Within r2SCAN+rVV10, a surface O atom (bonded to 3 Al; accepting an H bond from O; 2.9 Å below the adsorbate-free surface's top heavy atom) beside reacted SiHCl3 (split into Cl2H2OSi (with OH from the slab, with no bond to the surface) and Cl (on Al)) on amorphous Al₂O₃ with a surface OH density of 7.2 nm⁻² (surface coverage 0.90 nm⁻²) (remark: one small patch, and a learned potential made the glass; the surface is metastable, as it has a lower form; other products may be lower) is found to have a shortest bond length O-Al of 1.78 Å, a longest bond length O-Al of 1.94 Å and a hydrogen-bond length from H to its acceptor (accepted from O) of 1.66 Å.